Calculated properties

Crystal; Space group; Case; Method; Remark; Result; experiment
NbO(AsO4); P4/n; -; r2SCAN+D4; -; B_0 63 GPa; -
GaCo3Ti2; P-3m1; -; r2SCAN; -; "maximum atomic magnetic moment μ_max 1.13 μB; net magnetization 0.31 T; abs(P(E_F)) 100 %; magnetic energy difference ΔE = E_other − E_FM (lowest-energy other order) 33 meV per magnetic atom"; -
Ga2Al2Ge9SiO26; P-1; -; r2SCAN+rVV10; -; volume 9.1 Å³/atom; -
Al7Co8Y9; Pm; -; r2SCAN; -; "density 5.31 g/cm^3; decomposition energy ΔE_d (compound minus competing phases) 41 meV atom⁻¹; cohesive energy (E_coh) 4.48 eV atom⁻¹; electronic density of states at the Fermi level N(E_F) 0.51 per eV per atom"; -
YLi3N2(111); Ia-3; -; r2SCAN; -; γ_surf 1.04 J m-2; -
Ge2MoN4; R3m; -; r2SCAN; -; B_0 92 GPa; -
CaGe38TcTe8Se32; P1; -; HSE06; -; theoretical E_gap 1.10 eV; -
GaAsO4; P2_1/c; no spin; r2SCAN+rVV10; -; "density 4.90 g/cm^3; cohesive energy (E_coh) 4.59 eV atom⁻¹"; GaAsO4 (hexagonal, P3121): density = 4.2 g/cm³ (calculated from X-ray cell)
InMgSbTe; Pmn2_1; point defect H_i; r2SCAN; -; "E_b of one added H atom -1.57 eV; ΔV_rel(H_i) -7.9 Å3; change in total magnetic moment of the cell on adding one H atom 0.00 μB"; -
K2GeP2O8; P-3; -; G0W0@r2SCAN; -; bandgap calculated with G0W0 7.91 eV; -
Ti2MnN3; Cm; -; r2SCAN; the magnetic order is undecided; net spin moment 0.00 μB/atom; -
RuCoSbTe3(001); P2_1; slab: large; r2SCAN; -; "r2SCAN E_ad(OH) 0.16 eV; r2SCAN E_ad(OOH) 3.40 eV; E_ads(OH) − E_ads(OOH) (r2SCAN) -3.24 eV"; -
Y2La4O9; C2/m; -; HSE06; -; theoretical E_gap 5.42 eV; -
Sr4Ru7Sb8; Pmma; -; r2SCAN; -; heat of formation -0.53 eV atom⁻¹; -
Sc8K3S12; P2/m; -; r2SCAN; -; heat of formation -2.09 eV atom⁻¹; -
NaKGe2O5; P2_1/c; -; r2SCAN; -; "E_ST(h⁺) 1.04 eV; self-trapped hole (STH) level above E_v 2.30 eV"; -
Ni13Ca2Ba2; R-3m; -; r2SCAN; -; volume 19.6 Å³/atom; -
ZnPt3MgB; P2_13; -; r2SCAN; -; net spin moment 0.00 μB/atom; -
In3N; Imm2; -; LDA; -; net spin moment 0.00 μB/atom; -
AlCuS2; Pmc2_1; -; r2SCAN+rVV10; -; net spin moment 0.00 μB/atom; -
WBe3N4; Pmn2_1; -; HSE06; -; net spin moment 0.00 μB/atom; -
YSmGe2; Cmcm; -; r2SCAN; -; average energy of a set of vacancies 1.75 eV; -
VSiAs; Pnma; -; PBEsol; -; B_0 159 GPa; -
SnW2; P4/nmm; -; r2SCAN; -; heat of formation 0.32 eV atom⁻¹; -
VS; P1; -; r2SCAN; -; net spin moment 0.00 μB/atom; -
HgCdTa2O7; Imma; (211) surface; r2SCAN; -; γ_surf 1.24 J m-2; -
FeCoB8; P2/m; -; r2SCAN; -; B_0 271 GPa; -
Ga5CuS8; P-42m; -; r2SCAN+rVV10; -; "elastic shear modulus 33 GPa; Young's modulus (Y) 83 GPa"; -
In13Hg6MgCu14BS35; P1; -; r2SCANh; -; volume 21.5 Å³/atom; -
RbAt; Pm-3m; -; r2SCAN+rVV10; -; heat of formation -1.52 eV atom⁻¹; -
Ni7Pt24Bi; Pm-3m; -; r2SCAN; -; "density 18.60 g/cm^3; decomposition energy ΔE_d (compound minus competing phases) 42 meV atom⁻¹; cohesive energy (E_coh) 5.41 eV atom⁻¹; electronic density of states at the Fermi level N(E_F) 0.98 per eV per atom"; -
beta-tin Ge; I4_1/amd; -; r2SCAN; -; heat of formation 0.36 eV atom⁻¹; -